First-principles data

Calculations on Li2BaSiS4 [No. 121] with time-dependent LDA yield a position of the main maximum of −Im(1/ε) in TD-DFT of 20.0 eV.